Simulation summary

- 2H-WS2 (P63/mmc), Ba on W's site, with the pure elements as reservoirs: rev-vdW-DF2 with HSE06 band edges (remark: not converged with the cell's size; not checked against measurements) defect formation energy E^f for a mid-gap Fermi level 5.02 eV, stable charge state q at midgap E_F -1 e
- InSb (indium antimonide), Fe at an interstitial site, each chemical potential set to the energy per atom of the pure element: r2SCAN+rVV10 with HSE06 band edges (remark: an unsure finite-size correction; a lower state may be missing; not checked against measurements) defect formation energy E^f for a mid-gap Fermi level 1.84 eV, stable charge state q at midgap E_F 1 e
- alpha-Ga2O3 (R-3c), interstitial N, in the growth that favours it most, with chemical potentials relative to the elements of -1.03 eV for N: r2SCAN with HSE06 band edges (remark: a lower state may be missing; not checked against measurements) defect formation energy E^f for a mid-gap Fermi level 6.83 eV
- monoclinic zirconia, C at an interstitial site, each chemical potential set to the energy per atom of the pure element: rev-vdW-DF2 with HSE06 band edges (remark: a lower state may be missing; not checked against measurements) defect formation energy E^f for a mid-gap Fermi level 3.76 eV, stable charge state q at midgap E_F 2 e
- rutile magnesium fluoride (P4₂/mnm, tetragonal), Cu at an interstitial site, each chemical potential set to the energy per atom of the pure element: rev-vdW-DF2 with HSE06 band edges (remark: a lower state may be missing; not checked against measurements) defect formation energy E^f for a mid-gap Fermi level 3.38 eV, stable charge state q at midgap E_F 1 e
- wurtzite ZnO (P63mc), In on Zn's site, with the pure elements as reservoirs: rev-vdW-DF2 with HSE06 band edges (remark: not checked against measurements) defect formation energy E^f for a mid-gap Fermi level -0.34 eV, stable charge state q at midgap E_F 1 e
- 2H-tungsten diselenide, substitutional As impurity at the W site, each chemical potential set to the energy per atom of the pure element: HSE06 (remark: a hybrid suits this metal reservoir poorly; not checked against measurements) defect formation energy E^f for a mid-gap Fermi level 4.45 eV, stable charge state q at midgap E_F -1 e, E_form at the VBM (q = 0) 4.65 eV, E_form at the VBM (q = -1) 5.21 eV
- monoclinic hafnium oxide (P2₁/c, monoclinic), substitutional Ag impurity at the Hf site, each chemical potential set to the energy per atom of the pure element: rev-vdW-DF2 with HSE06 band edges (remark: not checked against measurements) defect formation energy E^f for a mid-gap Fermi level 10.72 eV, stable charge state q at midgap E_F -2 e
- 4H-silicon carbide, substitutional Ba impurity at the Si site, site 2a, first shell 4 × C at 1.88 Å on average, μ_i = μ_i(elemental): HSE06 (remark: not checked against measurements) defect formation energy E^f for a mid-gap Fermi level 9.27 eV, stable charge state q at midgap E_F -1 e, E_form at the VBM (q = +2) 7.79 eV, E_form at the VBM (q = +1) 8.32 eV, E_form at the VBM (q = 0) 9.40 eV, E_form at the VBM (q = -1) 10.84 eV
- zinc-blende AlAs (F-43m), Si on As's site, with the pure elements as reservoirs: rev-vdW-DF2 with HSE06 band edges (remark: not checked against measurements) defect formation energy E^f for a mid-gap Fermi level 1.79 eV, stable charge state q at midgap E_F -1 e
- β-silicon nitride, As at an interstitial site, dopant-favourable growth limit, μ_As − μ_As(elemental) = 0 eV: r2SCAN with HSE06 band edges (remark: a lower state may be missing; not checked against measurements) defect formation energy E^f for a mid-gap Fermi level 6.31 eV
- Al7BN8 (Cm), Na on B's site, an ordered alloy, with the pure elements as reservoirs: rev-vdW-DF2 with HSE06 band edges (remark: not converged with the cell's size; not checked against measurements) defect formation energy E^f for a mid-gap Fermi level 1.83 eV, stable charge state q at midgap E_F -2 e
- rhombohedral yttrium oxyfluoride (R3̄m, rhombohedral), substitutional P impurity at the Y site, each chemical potential set to the energy per atom of the pure element: r2SCAN with HSE06 band edges (remark: not checked against measurements) defect formation energy E^f for a mid-gap Fermi level 5.75 eV, stable charge state q at midgap E_F 2 e
- GaN (gallium nitride), Cu at an interstitial site, each chemical potential set to the energy per atom of the pure element: r2SCAN with HSE06 band edges (remark: a lower state may be missing; not checked against measurements) defect formation energy E^f for a mid-gap Fermi level 4.03 eV, stable charge state q at midgap E_F 1 e
- HfZrO4 (Cmmm), Y on Zr's site, with the pure elements as reservoirs: r2SCAN with HSE06 band edges (remark: not checked against measurements) defect formation energy E^f for a mid-gap Fermi level 0.70 eV, stable charge state q at midgap E_F -1 e
- 3R-indium monoselenide, substitutional I impurity at the Se site, site 3a, first shell 3 × In at 2.65 Å on average, μ_i = μ_i(elemental): rev-vdW-DF2 with HSE06 band edges (remark: not checked against measurements) defect formation energy E^f for a mid-gap Fermi level 0.82 eV, stable charge state q at midgap E_F 1 e
- rhombohedral Sb2Te3 (R-3m), Y on Sb's site, with the pure elements as reservoirs: rev-vdW-DF2 with HSE06 band edges (remark: an unsure finite-size correction; not checked against measurements) defect formation energy E^f for a mid-gap Fermi level -3.10 eV, stable charge state q at midgap E_F 0.00 e
- InAl7N8 (Cm), S on N's site, an ordered alloy, on the 2a site with 4 Al neighbours at a mean 1.94 Å, with the pure elements as reservoirs: r2SCAN with HSE06 band edges (remark: not converged with the cell's size; not checked against measurements) defect formation energy E^f for a mid-gap Fermi level 0.82 eV, stable charge state q at midgap E_F 1 e
- 2H-MoS2 (P63/mmc), interstitial K, with the pure elements as reservoirs: rev-vdW-DF2 with HSE06 band edges (remark: a lower state may be missing; not converged with the cell's size; not checked against measurements) defect formation energy E^f for a mid-gap Fermi level 0.94 eV, stable charge state q at midgap E_F 1 e
- ceria (CeO2) (Fm-3m), Y on Ce's site, with the pure elements as reservoirs: r2SCAN with HSE06 band edges (remark: not checked against measurements) defect formation energy E^f for a mid-gap Fermi level 1.29 eV, stable charge state q at midgap E_F -1 e
- BN (F-43m), Ti on B's site, with the pure elements as reservoirs: r2SCAN with HSE06 band edges (remark: not converged with the cell's size; not checked against measurements) defect formation energy E^f for a mid-gap Fermi level 5.51 eV, stable charge state q at midgap E_F 1 e
- YAG (YAG) (Ia3̄d, cubic), substitutional In impurity at the Al site, site 16a, first shell 6 × O at 1.92 Å on average, μ_i = μ_i(elemental): r2SCAN with HSE06 band edges (remark: not checked against measurements) defect formation energy E^f for a mid-gap Fermi level 4.28 eV, stable charge state q at midgap E_F 0.00 e
- GaAl7N8 (Cm), Si on Ga's site, an ordered alloy, with the pure elements as reservoirs: r2SCAN with HSE06 band edges (remark: not checked against measurements) defect formation energy E^f for a mid-gap Fermi level -1.40 eV, stable charge state q at midgap E_F 1 e
- AlSb (F-43m), Ru on Al's site, with the pure elements as reservoirs: rev-vdW-DF2 with HSE06 band edges (remark: not checked against measurements) defect formation energy E^f for a mid-gap Fermi level 2.66 eV, stable charge state q at midgap E_F 0.00 e